{"compound": "Ge(001)-(2×1):H surface, apart from the reacting sites", "system": "reaction SiCl2(g) → SiCl2* (addition to dangling bonds; the Si atom bridges the two sites) at the two atoms of one dimer (bare Ge and bare Ge), surface supercell of 2.56 nm²", "method": "HSE06-D3(BJ)//r2SCAN+rVV10", "remark": "not checked against measurements", "overall reaction energy, from the separated reactants to the product [eV]": -2.42}
{"compound": "alpha-quartz GeO2", "space_group": "P3121", "system": "Si on Ge's site, in its lowest form at each charge", "method": "r2SCAN meta-GGA", "remark": "not checked against measurements", "lowest principal elastic dipole moment at charge 0 (positive sign: defect expands the lattice) [eV]": -1.8, "intermediate eigenvalue of the elastic dipole tensor in charge state 0 (positive for lattice expansion) [eV]": -0.8, "P_1 in the 0 charge state (elastic dipole principal values ordered P_1 ≥ P_2 ≥ P_3, positive for dilatation of the crystal) [eV]": -0.4}
{"compound": "surface reaction SiF₄_ads → SiF₃_ads + F_ads on Mo(321) with 16.2 × 10¹⁴ cm⁻² of preadsorbed Si", "system": "A = 1.11 nm²", "method": "harmonic transition-state theory on rev-vdW-DF2", "remark": "this method missed its lab check on clean surfaces' barriers; the surface itself rearranges", "log10 of the reverse rate coefficient in s⁻¹ per surface site at 300 °C, for unit coverages of the reacting species": 0.0}
{"compound": "magnesium–mercury neutral-atom pair in isolation", "system": "lowest-energy electronic solution found, vs. two non-interacting atoms", "method": "scalar-relativistic LDA", "remark": "not checked against measurements", "two-body interaction energy at 0.6 Å separation [eV]": 795.1, "two-body interaction energy at 0.7 Å separation [eV]": 472.2, "two-body interaction energy at 0.8 Å separation [eV]": 295.0, "two-body interaction energy at 0.9 Å separation [eV]": 189.9, "two-body interaction energy at 1 Å separation [eV]": 123.0, "two-body interaction energy at 1.1 Å separation [eV]": 80.06}
{"compound": "Ga adatom on a freestanding GaTe monolayer", "method": "r2SCAN+rVV10+SOC", "remark": "depends on the cell's size; such values missed their lab check", "(0/-) CTL above the VBM [eV]": 1.86, "(0/-) CTL below the CBM [eV]": -0.15, "defect level ε(0/-1) with respect to the vacuum level [eV]": -3.54}
{"compound": "surface step cyclo[CH₂CH₂CH₂CHCH]* → cyclo[CH₂CH₂CHCHCH]* + H* on the Ru/Si-terminated CsCl-type RuSi(110) surface", "method": "RPBE//rev-vdW-DF2", "remark": "the reactant is unbound in this method, so this means little", "activation energy from the adsorbed reactant [eV]": 1.10}
{"compound": "β-silicon nitride", "system": "Hᵢ-Hᵢ associate, charge -1, spin 1/2, about Cs symmetry, nucleus: Si with 4 N at 1.74 to 1.85 Å, with the most spin, mean of 2 alike", "method": "HSE06 hybrid DFT", "remark": "this charge is never the stable one; the isotropic part lacks core polarization", "²⁹Si a_iso [MHz]": -79.5, "axial spin-dipolar term b of the ²⁹Si A-tensor (A∥ = a_iso + 2b) [MHz]": -24.1}
{"compound": "a-InGaZnO₄ (cooling rate 270 K/ps)", "system": "O atom (bonded to 1 In, 1 Ga and 1 Zn; 2.77 Å from the defect) at an O vacancy (charge 0; the missing O was bonded to 1 In, 1 Ga and 2 Zn; nearest metals Ga at 1.7 Å, In at 1.8 Å, Zn at 2.5 Å, Zn at 2.6 Å and Ga at 3.4 Å)", "method": "LAK on r2SCAN geometries", "remark": "such values missed their lab check; a learned potential made the glass", "¹⁷O quadrupolar coupling constant C_Q [MHz]": 5.05}
{"compound": "bare Ru(0001) versus hydroxylated monoclinic ZrO₂(-111), with 4.5 bridging OH per nm²", "system": "initial uptake of tricarbonyl(trimethylenemethane)ruthenium after the inhibitor 3-hexyne (100 Pa; a full layer wherever it stays), precursor gas at 10 Pa", "method": "transition-state theory on optB88-vdW//r2SCAN+rVV10 (no better than guessing on published processes)", "remark": "r2SCAN+rVV10 missed its lab check on sticking probabilities; first steps on ideal surfaces, not a film's selectivity; the limits are for a further step that takes 1 s or no time; this approach missed its lab check on selectivity; uptake on Ru(0001) is rough; uptake on ZrO2 is rough", "minimum log10 ratio of the uptake rate on Ru(0001) to that on ZrO₂ at 150 °C": -16.1, "minimum log10 ratio of the uptake rate on Ru(0001) to that on ZrO₂ at 250 °C": -13.0, "minimum log10 ratio of the uptake rate on Ru(0001) to that on ZrO₂ at 350 °C": -11.0, "upper bound on log10 of the uptake-rate ratio, Ru(0001) to ZrO₂, at 150 °C": -12.0, "upper bound on log10 of the uptake-rate ratio, Ru(0001) to ZrO₂, at 250 °C": -7.4, "upper bound on log10 of the uptake-rate ratio, Ru(0001) to ZrO₂, at 350 °C": -6.0}
{"compound": "Al-substituting Sn at the [001] symmetric tilt Σ5 (310) grain boundary in CsCl-type NiAl", "system": "area per solute atom of 0.78 nm²", "method": "r2SCAN meta-GGA", "remark": "not checked against measurements", "energy change on moving the solute from a substitutional site in bulk NiAl to the most stable segregation site [eV]": -0.89}
{"compound": "AuAl", "space_group": "P21/m", "system": "interstitial Au, in an open site, not as a dumbbell, lowest such form found, cell with β = 92°", "method": "RPBE + dilute-defect thermodynamics with r2SCAN vibrations", "remark": "not checked against measurements", "log₁₀ of the thermal-equilibrium defect concentration per lattice site at 400 °C at exact stoichiometry": -10.3, "log₁₀ of the thermal-equilibrium defect concentration per lattice site at 400 °C for an 0.2 at.% Al excess": -11.5, "log₁₀ of the thermal-equilibrium defect concentration per lattice site at 400 °C for an 0.2 at.% Au excess": -8.3}
{"compound": "Cl-terminated Si(001)-(2×1) under −3.0% in-plane strain", "system": "reaction H2(g) + Cl* → H* + HCl(g) (exchange with a surface group; the two bonds swap partners) at a surface Si atom, surface supercell of 2.22 nm²", "method": "transition-state theory on r2SCAN+rVV10", "remark": "not checked against measurements", "log rate (base 10, s⁻¹ per free site) with the gas at 1 Torr as the initial state, at 400 °C": -11.5, "log rate (base 10, s⁻¹ per free site) with the gas at 1 Torr as the initial state, at 600 °C": -7.9, "log rate (base 10, s⁻¹ per free site) with the gas at 1 Torr as the initial state, at 800 °C": -5.6, "log rate (base 10, s⁻¹ per free site) with the gas at 1 Torr as the initial state, at 1000 °C": -4.1}
{"compound": "cubic nickel disilicide", "space_group": "Fm-3m", "system": "randomly placed P atoms on Si sites, 18% of Si sites, equivalent to 12.1 per 100 total lattice sites", "method": "DFT (PBEsol)", "typical nearest-neighbour P–P separation [Å]": 2.85, "typical separation of P from its nearest Ni neighbour [Å]": 2.32, "typical separation of P from its nearest Si neighbour [Å]": 2.69, "typical nearest-neighbour Ni–Ni separation [Å]": 3.78, "typical separation of Ni from its nearest Si neighbour [Å]": 2.32, "typical nearest-neighbour Si–Si separation [Å]": 2.66}
{"compound": "α-cristobalite SiO₂(101) slab bearing 4.9 chlorine atoms per square nanometer", "system": "recoil ejection of Cl from the surface, 1.63 nm² slab at 0 K, outermost Cl launched along the outward normal, 1 bond to substrate Si", "method": "r2SCAN molecular dynamics", "remark": "not checked against measurements", "energy threshold for recoil-induced ejection (E_thr) [eV]": 5.87, "threshold recoil energy normalized to the frozen-atom removal energy": 1.17}
{"compound": "the reaction POF3* → PF2O* + F* on Rh(111)", "method": "RPBE//rev-vdW-DF2", "remark": "no saddle, as the path falls straight to the products", "apparent activation energy along the proposed path, relative to the reactant in the gas phase [eV]": 0.62}
{"compound": "cubic PtAl", "space_group": "P2₁3", "system": "free-standing 0.49 nm thick (100) film, 4 atomic layers, both surfaces Al/Pt-terminated and cut 0.92 Å above the next Al/Pt plane, T = 300 K, transport along the higher-conductivity in-plane <100> direction", "method": "r2SCAN meta-GGA", "remark": "not checked against measurements", "width-normalised ballistic conductance for a chemical potential shift of -0.2 eV [G₀/nm]": 5.65, "width-normalised ballistic conductance for a chemical potential shift of -0.1 eV [G₀/nm]": 5.13, "width-normalised ballistic conductance for a chemical potential shift of +0.1 eV [G₀/nm]": 4.35, "width-normalised ballistic conductance for a chemical potential shift of +0.2 eV [G₀/nm]": 4.38}
{"compound": "wurtzite Al0.75Sc0.25N with Y on 16.7% of the cation sites", "system": "(0001) film at +3% biaxial strain, one quasi-random Al28Sc12Y8N48 cell", "method": "r2SCAN+rVV10", "remark": "not checked against measurements", "lattice constant a [Å]": 3.452, "unit-cell parameter c [Å]": 4.848}
{"compound": "a-InGaZnO (In:Ga:Zn = 1:1:4)", "system": "In atom (bonded to 6 O; to 5 O without the defect; 2.52 Å from the defect) at interstitial H (charge -1; as a hydroxyl; nearest metals Ga at 2.5 Å, In at 2.5 Å, In at 2.6 Å, In at 2.7 Å and Zn at 2.8 Å)", "method": "HSE06 on r2SCAN geometries", "remark": "such values missed their lab check, which had only other elements; a learned potential made the glass; it may ionize in a larger cell; metals trap two of the electrons, and in HSE06 such forms are almost never as stable as charge +1; includes a lasting rearrangement of the glass", "¹¹⁵In NQCC (C_Q) [MHz]": -204}
{"compound": "wurtzite-type AlN containing Si at 6.25% of cation sites and charge-balancing cation vacancies at 2.08% of cation sites", "system": "(0001) film, equibiaxial strain +3%, one SQS realization, cell contents Al₄₄Si₃N₄₈", "method": "r2SCAN+rVV10", "volume/cation [Å^3]": 21.45, "axial ratio c/a": 1.529, "average internal structural parameter u": 0.3901, "average in-plane normal stress, (σ_1 + σ_2)/2, tension positive [GPa]": 12.5}
{"compound": "Si-terminated Mo₅Si₃(110) with an adsorbed H atom", "method": "rev-vdW-DF2", "remark": "this method missed its lab check", "formation energy referenced to gas-phase H₂ [eV]": -0.54}
{"compound": "hydrogen–ruthenium neutral-atom pair in isolation", "system": "lowest-energy electronic solution found, vs. two non-interacting atoms", "method": "scalar-relativistic Hartree-Fock", "remark": "not checked against measurements", "two-body interaction energy at 0.05 Å separation [eV]": 8341.3, "two-body interaction energy at 0.07 Å separation [eV]": 5217.8, "two-body interaction energy at 0.1 Å separation [eV]": 3048.5, "two-body interaction energy at 0.125 Å separation [eV]": 2111.3, "two-body interaction energy at 0.15 Å separation [eV]": 1531.8, "two-body interaction energy at 0.2 Å separation [eV]": 896.8}
{"compound": "AlCl₃ adsorbed on the clean Al(111) surface", "system": "molecularly adsorbed at 0.91 per nm²", "method": "rev-vdW-DF2", "remark": "the same calculation in r2SCAN+rVV10 missed its lab check; counts from the monomer, though the vapour can be largely dimers", "binding energy to the surface (negative if bound) [eV]": -1.30}
{"compound": "tetragonal zirconium trialuminide", "space_group": "I4/mmm", "system": "Ti_{Al}, Al 4d site, D0_23 structure", "method": "r2SCAN meta-GGA", "remark": "not checked against measurements", "formation energy relative to the most stable Ti site in the extreme Al-rich limit, where a native defect has zero formation energy [eV]": 3.28, "formation energy relative to the most stable Ti site in the extreme Zr-rich limit, where a native defect has zero formation energy [eV]": 0.30, "E_f − E_f,min for Ti sites at mid-range chemical potentials [eV]": 1.41}
{"compound": "Ni vacancy on Al-terminated D513 Ni2Al3(0001)", "system": "ideal bulk truncation, energetically most favorable termination", "method": "RPBE", "remark": "the same calculation in r2SCAN missed its lab check on pure metals' adatoms; this ideal face wouldn't be stable in equilibrium", "activation energy for migration [eV]": 1.84, "Q (E_f + E_m) for the stoichiometric crystal at 300 °C [eV]": 2.29}